First-principles data

According to r2SCAN meta-GGA, the 193Ir Mössbauer spectrum of SrPuIrO6 [P-31c] has a ΔEQ(Ir) of 3.66 mm/s, an electric field gradient Vzz at Ir of 22.2 ×10²¹ V/m² and a ηQ(Ir) of 0.64. According to r2SCAN with spin–orbit coupling, TiNbCo₂ intermetallic [P4/mmm] has an orbital moment μL of Ti for spins parallel to the a axis of -0.015 μB.